First-principles data

| crystal | symmetry | system | theory | theoretical band gap [eV] |
|---|---|---|---|---|
| Sc2AlIn3N6 | C2/m | (010) surface, 14.3 Å film | r²SCAN | 0.82 |
| half-Heusler titanium cobalt antimonide | - | (1 1 0) face, slab thickness = 10.4 Å | PBEsol | 0.21 |